Computed values

Within DFT-r2SCAN, Mn3Rh (Pmma) is found to have a V/N of 14.1 Å^3/atom.